Computed values

Crystal, Space group, System, Method, Result
Co2CuTi3, P-3m1, -, MACE-MPA-0 (machine-learned potential), energy of formation -0.27 eV per atom
Ga2MgSe3Te, P1, "P1-ordered, unlike-pair fraction 50%", r2SCAN meta-GGA, volume 27.3 Å³ per atom